{"compound": "Si4Ge3Sn", "space_group": "Pmm2", "system": "neutral Sn vacancy, 32-atom cell, from the pure elements", "method": "MACE-MPA-0 (machine-learned potential)", "ΔE_f [eV]": 2.07}
{"compound": "TaW6Al", "space_group": "P4/mmm", "system": "neutral Ta vacancy, 32-atom cell, from the pure elements", "method": "vdW-DF2", "remark": "doubtful: it includes the strain energy of another functional's geometry", "ΔE_f [eV]": 2.20}
{"compound": "Ag5 Al1 Cu6", "space_group": "Cm", "system": "H_i× defect, 36-atom cell, from the pure elements", "method": "r²SCAN", "ΔE_f [eV]": 0.39}
{"compound": "Cu1 S3 Sc1 Sn1", "space_group": "P2_1/m", "system": "Sn_i× defect, 36-atom cell, from the pure elements", "method": "HSE", "remark": "doubtful: it includes the strain energy of another functional's geometry", "ΔE_f [eV]": 2.16}
{"compound": "Au8Ag3In2", "space_group": "Cmmm", "system": "neutral Au-on-Ag antisite (12-fold site), 26-atom cell, from the pure elements", "method": "GGA-PBEsol", "ΔE_f [eV]": 0.06}
{"compound": "As3 Ga5 N1 P1", "space_group": "Cm", "system": "H_i× defect, 30-atom cell, from the pure elements", "method": "HSE", "remark": "doubtful: it includes the strain energy of another functional's geometry", "ΔE_f [eV]": -0.10}
{"compound": "ZrTi2Pt9", "space_group": "P4/mmm", "system": "neutral Pt vacancy (site 4 of 4), 24-atom cell, from the pure elements", "method": "r²SCAN", "ΔE_f [eV]": 1.91}
{"compound": "Ni1 Si2 Y1 Zn1", "space_group": "I-4m2", "system": "Va_Ni× defect, 25-atom cell, from the pure elements", "method": "GGA-PBEsol", "ΔE_f [eV]": 2.00}
{"compound": "Cu1 Ga2 Hf6", "space_group": "P-62m", "system": "Ga_Hf× defect (14-fold site), 27-atom cell, from the pure elements", "method": "GGA-PBEsol", "ΔE_f [eV]": -0.37}
{"compound": "Al2 In1 Ir2 Ni1 Ti3", "space_group": "Amm2", "system": "Va_Ti× defect (site 1 of 2), 27-atom cell, from the pure elements", "method": "r²SCAN", "ΔE_f [eV]": 3.43}
{"compound": "Mg5 Mn1 S6", "space_group": "C2/m", "system": "F_i× defect, 36-atom cell, from the pure elements", "method": "HSE", "ΔE_f [eV]": -0.66}
{"compound": "C1 Ga2 N1 Sc4", "space_group": "P-3m1", "system": "Va_N× defect, 32-atom cell, from the pure elements", "method": "HSE", "remark": "doubtful: it includes the strain energy of another functional's geometry", "ΔE_f [eV]": 4.61}
{"compound": "Ag1 Cs1 Rb1 Sb1", "space_group": "P2_1/m", "system": "Ag_i× defect, 32-atom cell, from the pure elements", "method": "r²SCAN", "remark": "doubtful: it includes the strain energy of another functional's geometry", "ΔE_f [eV]": 1.95}
{"compound": "Ag1 Pd4 Sr1", "space_group": "F-43m", "system": "Va_Ag× defect, 24-atom cell, from the pure elements", "method": "optB86b-vdW", "remark": "doubtful: it includes the strain energy of another functional's geometry", "ΔE_f [eV]": 0.96}
{"compound": "Cu15 Ni1", "space_group": "P-6m2", "system": "H_i× defect, 48-atom cell, Cu-rich", "method": "PET-OMAD-S (machine-learned potential)", "ΔE_f [eV]": 0.02}
{"compound": "WSnS4", "space_group": "P-3m1", "system": "neutral Sn vacancy, 48-atom cell, from the pure elements", "method": "rev-vdW-DF2", "remark": "doubtful: it includes the strain energy of another functional's geometry", "ΔE_f [eV]": 2.86}
{"compound": "Cu4 Pd1 Sb3 Sr2", "space_group": "P-4m2", "system": "Pd_Cu× defect (site 2 of 3), 30-atom cell, from the pure elements", "method": "PET-OMat-S (machine-learned potential)", "ΔE_f [eV]": -0.71}
{"compound": "Ca2Zn4In3Ga", "space_group": "P-4m2", "system": "neutral Ca-on-In antisite (5-fold site), 30-atom cell, from the pure elements", "method": "GGA-PBEsol", "remark": "doubtful: a reported test of magnetic order or of stability may not show what is said of it", "ΔE_f [eV]": 0.43}
{"compound": "Ag1 Pd12 Y3", "space_group": "P4/mmm", "system": "Va_Y× defect (site 1 of 2), 32-atom cell, from the pure elements", "method": "TM", "remark": "doubtful: it includes the strain energy of another functional's geometry", "ΔE_f [eV]": 5.63}
{"compound": "Al1 Mo2", "space_group": "P-3m1", "system": "Al_Mo× defect, 27-atom cell, Al-rich", "method": "LDA", "remark": "doubtful: it includes the strain energy of another functional's geometry", "ΔE_f [eV]": -0.19}
{"compound": "N1 Sc2 Sn1", "space_group": "P6_3/mmc", "system": "Sn_i× defect, 32-atom cell, from the pure elements", "method": "HSE", "remark": "doubtful: it includes the strain energy of another functional's geometry", "ΔE_f [eV]": 7.34}
{"compound": "Ca1 Cu1 O2", "space_group": "Cmmm", "system": "Va_Cu× defect (4-fold site), 32-atom cell, from the pure elements", "method": "r²SCAN", "remark": "doubtful", "ΔE_f [eV]": -0.08}
{"compound": "Cl6 Cs1 In1 V1", "space_group": "P312", "system": "neutral interstitial vanadium, 27-atom cell, from the pure elements", "method": "GGA-PBEsol", "remark": "not the ground state", "ΔE_f [eV]": 1.13}
{"compound": "Al4 Ga2 In1 P7", "space_group": "Imm2", "system": "In_P× defect (site 7 of 7), 28-atom cell, from the pure elements", "method": "N12", "remark": "doubtful: it includes the strain energy of another functional's geometry", "ΔE_f [eV]": 2.75}